Computed values

At the DFT (r2SCAN) level, an O atom (bonded to 3 In and 1 Zn; 3.44 Å from the defect) at an O vacancy holding one H (charge -1; as H on metal; the missing O was bonded to 1 Ga and 2 Zn; nearest metals Ga at 1.8 Å, Zn at 2.1 Å, Zn at 2.6 Å, In at 2.9 Å and Ga at 3.1 Å) in a-InGaZnO₄ at a low density of 5.53 g/cm³ (remark: not checked against measurements; a learned potential made the glass; the structure isn't a minimum in HSE06; it may ionize in a larger cell; metals trap two of the electrons, and in HSE06 such forms are almost never as stable as charge +1; includes a lasting rearrangement of the glass; without the cell's charged background, about 0.2 eV higher per unit of positive charge; with the core hole its sign may differ) shows an initial-state ΔBE(O 1s) vs. the O mean in the defect-free film of -0.04 eV and an initial-state O 1s core-level binding energy shift relative to the same atom in the defect-free structure of 0.05 eV.